With DFT (PBEsol), we obtain for ordered Cd$_{0.5}$Zn$_{0.5}$Se [P$\bar{4}$m2] (uniaxially strained by -2% along [001]) (remark: doubtful) a σ (uniaxial, tension positive) of -0.577 GPa.